First-principles data

C12H13N3O2S [P-1] was studied in r²SCAN+rVV10, where its effective hole mass along a direction 8° from the a axis equals 1.8 m0, its hole effective mass at 9° from the normal to the ac plane equals 6.3 m0 and its hole effective mass at 14° from the c axis equals 22 m0.
I2 Pb1 Sb1 Y1 [P3m1] was studied in r²SCAN+rVV10, where its ab-plane hole mass equals 0.57 m0 and its mh* (∥ c) equals 0.41 m0.
Within r2SCAN, B1 K3 N2 [R3̄c] is found to have an ab-plane hole mass of 12 m0 and a mh* (∥ c) of 5.4 m0.
Within r²SCAN+rVV10, Li2 Pu1 Rb2 Se4 [C2/m] is found to have a b-axis hole mass mh,b of 0.84 m0 and a hole effective mass along the a axis of 1.6 m0.